{"compound": "N dangling bond (backed by three Ga) with added H near the interface of SiO2 on the polar faces of GaN", "system": "SiO2/GaN interface 2, nitrogen-polar (000-1) orientation of the GaN, 1.0 Å into the GaN", "method": "DFT-r2SCAN", "remark": "one site in one model; a lower structure may be missing; not checked against measurements", "energy required to remove the H atom to a free neutral atom at fixed defect charge 0 [eV]": 4.85, "energy gain upon attaching an isolated hydrogen atom with the electron chemical potential at the VBM of GaN [eV]": 4.85, "H removal energy referenced to the free atom at EF = (Ec + Ev)/2 of GaN (positive if bound) [eV]": 4.83, "energy cost of removing the bound H as a free atom with EF at the conduction band edge of GaN [eV]": 3.65}